{"formula": "In4Al4NAs7", "sg": "R3m", "xc": "DFT-r2SCAN", "remark": "without LO-TO splitting", "highest phonon wavenumber at q = 0 (without LO–TO splitting) [cm⁻¹]": 706}
{"formula": "CsYHgSe3", "sg": "Cmcm", "xc": "DFT-PBEsol", "remark": "without LO-TO splitting", "highest phonon wavenumber at q = 0 (without LO–TO splitting) [cm⁻¹]": 202}
{"formula": "Ca2Rh3As", "sg": "R-3m", "case": "biaxially strained by +1% in the (0001) plane", "xc": "DFT-r2SCAN", "remark": "without LO-TO splitting", "highest phonon wavenumber at q = 0 (without LO–TO splitting) [cm⁻¹]": 259}
{"formula": "HfNbTa2Ge2", "sg": "Cmcm", "case": "under an applied pressure of 2.5 GPa", "xc": "PET-MAD-S 1.6 (machine-learned potential)", "remark": "without LO-TO splitting", "highest phonon wavenumber at q = 0 (without LO–TO splitting) [cm⁻¹]": 269}